r2SCAN predicts that monoclinic CFe2Si2Tm2 (space group C2/m, #12) has an elastic constant (C46) of -1.1 GPa.
r2SCAN predicts that Tm4Ni13C4 (space group Cmmm) has an elastic constant (C11) of 300 GPa, an elastic constant (C12) of 143 GPa, an elastic constant (C13) of 104 GPa, an elastic constant (C22) of 280 GPa, an elastic constant (C23) of 117 GPa and an elastic constant (C33) of 295 GPa.
r2SCAN predicts that orthorhombic Co5Si (space group Cmmm, #65) has an elastic constant (C44) of 150 GPa, an elastic constant (C55) of 122 GPa and an elastic constant (C66) of 152 GPa.
r2SCAN predicts that rhombohedral Al7Cu2Y3 (space group R-3m, #166) has an elastic constant (C11) of 181 GPa, an elastic constant (C12) of 43.0 GPa, an elastic constant (C13) of 53.7 GPa, an elastic constant (C33) of 192 GPa, an elastic constant (C44) of 78.8 GPa and an elastic constant (C14) of -3.9 GPa.
r2SCAN predicts that orthorhombic AlIrLa (space group Pnma, #62) has an elastic constant (C11) of 168 GPa, an elastic constant (C12) of 55.8 GPa, an elastic constant (C13) of 83.6 GPa, an elastic constant (C22) of 151 GPa, an elastic constant (C23) of 60.6 GPa and an elastic constant (C33) of 134 GPa.
r2SCAN predicts that tetragonal Ir3La2RuSb4 (space group P-4m2, #115) has an elastic constant (C11) of 198 GPa, an elastic constant (C12) of 105 GPa, an elastic constant (C13) of 114 GPa, an elastic constant (C33) of 213 GPa, an elastic constant (C44) of 52.8 GPa and an elastic constant (C66) of 57.4 GPa.
r²SCAN+rVV10 predicts that monoclinic CuF6In (space group C2/m, #12) has an elastic constant (C11) of 190 GPa, an elastic constant (C12) of 8.5 GPa, an elastic constant (C13) of 110 GPa, an elastic constant (C22) of 50.5 GPa, an elastic constant (C23) of 10.0 GPa and an elastic constant (C33) of 161 GPa.
r²SCAN+rVV10 gives MnPdTe4 (space group C2/m) an elastic constant (C44) of 18.4 GPa, an elastic constant (C55) of 17.0 GPa, an elastic constant (C66) of 31.5 GPa, an elastic constant (C15) of -3.6 GPa, an elastic constant (C25) of -4.8 GPa and an elastic constant (C35) of -12.2 GPa.
r2SCAN predicts that tetragonal MnRh2Ti3 (space group P4/mmm, #123) has an elastic constant (C11) of 291 GPa, an elastic constant (C12) of 160 GPa, an elastic constant (C13) of 154 GPa, an elastic constant (C33) of 325 GPa, an elastic constant (C44) of 71.7 GPa and an elastic constant (C66) of 75.5 GPa.
r²SCAN+rVV10 gives triclinic (UO2)2(C2O4)(OH)2·2H2O (space group P-1, #2) an elastic constant (C24) of -1.8 GPa, an elastic constant (C25) of -5.9 GPa, an elastic constant (C26) of -10.2 GPa, an elastic constant (C34) of 3.0 GPa, an elastic constant (C35) of -33.1 GPa and an elastic constant (C36) of -11.2 GPa.
r2SCAN gives hexagonal CaSiZn (space group P6_3/mmc, #194) an elastic constant (C11) of 166 GPa, an elastic constant (C12) of 27.8 GPa, an elastic constant (C13) of 29.3 GPa, an elastic constant (C33) of 73.4 GPa and an elastic constant (C44) of 41.3 GPa.
r2SCAN predicts that tetragonal NiPd2Pt (space group P4mm, #99) has an elastic constant (C11) of 330 GPa, an elastic constant (C12) of 123 GPa, an elastic constant (C13) of 174 GPa, an elastic constant (C33) of 262 GPa, an elastic constant (C44) of 106 GPa and an elastic constant (C66) of 64.9 GPa.
r2SCAN gives Mg2[B2O4(OH)](OH) (space group P21/c) an elastic constant (C44) of 100 GPa, an elastic constant (C55) of 33.4 GPa, an elastic constant (C66) of 43.2 GPa, an elastic constant (C15) of -0.3 GPa, an elastic constant (C25) of -4.8 GPa and an elastic constant (C35) of -5.0 GPa.
r2SCAN predicts that La2Co2Zn3 (space group C2/m) has an elastic constant (C46) of 3.4 GPa.
r2SCAN gives Ti6MnCu (space group I4/mmm) an elastic constant (C11) of 189 GPa, an elastic constant (C12) of 87.9 GPa, an elastic constant (C13) of 86.1 GPa, an elastic constant (C33) of 155 GPa, an elastic constant (C44) of 70.2 GPa and an elastic constant (C66) of 66.9 GPa.
r²SCAN+rVV10 gives orthorhombic Ba5P6Sn2 (space group Pbam, #55) an elastic constant (C44) of 19.6 GPa, an elastic constant (C55) of 17.1 GPa and an elastic constant (C66) of 32.4 GPa.